Computed values

| formula | system | functional | remark | result |
|---|---|---|---|---|
| low-cristobalite SiO₂(101) with 4.9 F per nm² | ligand transfer F* + PCl3 → Cl* + PFCl2, which hands Cl to a top Si atom (originally bonded to 3 O and 1 F), surface unit cell of 1.63 nm² | transition-state theory on rev-vdW-DF2//r2SCAN+rVV10 | r2SCAN+rVV10 missed its lab check on barriers | log10 of the rate in s⁻¹ at which a free site reacts over the barrier with the gas at 1 Torr, 150 °C -20.2; log10 of the rate in s⁻¹ at which a free site reacts over the barrier with the gas at 1 Torr, 250 °C -16.1; log10 of the rate in s⁻¹ at which a free site reacts over the barrier with the gas at 1 Torr, 350 °C -13.3; log10 of the rate coefficient in s⁻¹ for crossing the activation barrier from the adsorbed state, 150 °C -11.8; log10 of the rate coefficient in s⁻¹ for crossing the activation barrier from the adsorbed state, 250 °C -7.3; log10 of the rate coefficient in s⁻¹ for crossing the activation barrier from the adsorbed state, 350 °C -4.2 |
| beta-Si₃N₄ (0001) surface, 6.0 NH₂/nm² + 6.0 NH/nm² | reaction N-SiHCl2* + NH2 → N-SiHCl(NH2)* + Cl (ligand's substitution by a radical; following N-H* + SiHCl3 → N-SiHCl2* + HCl; the grafted Si is bonded to one NH of the surface), surface cell area 1.50 nm² | transition-state theory on r2SCAN+rVV10 | not checked against measurements; a barrierless path may exist; a higher saddle may lie on the way; a lower path may exist; the products lie above the transition state | decadic logarithm of the rate per available site in 1/s, from the gas phase over the barrier, at 1 Torr and 200 °C -0.1; decadic logarithm of the rate per available site in 1/s, from the gas phase over the barrier, at 1 Torr and 300 °C 0.4; decadic logarithm of the rate per available site in 1/s, from the gas phase over the barrier, at 1 Torr and 400 °C 0.7 |
| H-terminated Si(001)-(2×1) | reaction GeH3SiH3(g) + H* → SiH3* + GeH4(g) (exchange with a surface group; the molecule's Si atom gives one of its own H atoms to the leaving group, and takes the surface's) at a surface Si atom, 2.36 nm² surface cell | transition-state theory on HSE06-D3(BJ)//r2SCAN+rVV10 with a CCSD(T) cluster correction | not checked against measurements; a lower path may exist | decadic logarithm of the rate of passage over the barrier (s⁻¹ per empty site) starting from gas at 1 Torr and 400 °C -11.0; decadic logarithm of the rate of passage over the barrier (s⁻¹ per empty site) starting from gas at 1 Torr and 600 °C -7.8; decadic logarithm of the rate of passage over the barrier (s⁻¹ per empty site) starting from gas at 1 Torr and 800 °C -5.8; decadic logarithm of the rate of passage over the barrier (s⁻¹ per empty site) starting from gas at 1 Torr and 1000 °C -4.4; log10(k_f/s⁻¹) at 400 °C starting from the adsorbed pre-reaction complex -3.6; log10(k_f/s⁻¹) at 600 °C starting from the adsorbed pre-reaction complex 0.3 |
| hydrogen-terminated germanium (111) with one Ge-H bond per top-layer atom | etch step (*Ge)GeH2Cl + HCl(g) → *GeH + GeH2Cl2(g) (HCl breaking the last Ge-Ge back bond), 1.25 nm² supercell | transition-state theory on HSE06-D3(BJ)//r2SCAN+rVV10 with a ωB97M-V cluster correction | r2SCAN+rVV10 missed its lab check on barriers | log base 10 of the number of barrier crossings per second per open site from the gas at 25 °C and 1 Torr -24.9; log base 10 of the number of barrier crossings per second per open site from the gas at 250 °C and 1 Torr -12.9; log base 10 of the number of barrier crossings per second per open site from the gas at 600 °C and 1 Torr -6.3; log₁₀[k(25 °C)/s⁻¹] for reaction from the adsorbed complex -18.9; log₁₀[k(250 °C)/s⁻¹] for reaction from the adsorbed complex -5.5 |
| hydroxylated α-Al₂O₃(0001) (5.1 terminal OH nm⁻², 5.1 bridging OH nm⁻²) | reaction O-H* + Si2Cl6 → O-Si(SiCl3)Cl2* + HCl (first ligand exchange; SiCl3 = trichlorosilyl), 1.37 nm² surface cell | transition-state theory on RPBE//r2SCAN+rVV10 | r2SCAN+rVV10 missed its lab check on barriers; a higher saddle may lie on the way | decadic logarithm of the rate of passage over the barrier (s⁻¹ per empty site) starting from gas at 1 Torr and 100 °C -16.5; decadic logarithm of the rate of passage over the barrier (s⁻¹ per empty site) starting from gas at 1 Torr and 200 °C -13.2; decadic logarithm of the rate of passage over the barrier (s⁻¹ per empty site) starting from gas at 1 Torr and 300 °C -11.1; decadic logarithm of the rate of passage over the barrier (s⁻¹ per empty site) starting from gas at 1 Torr and 400 °C -9.5 |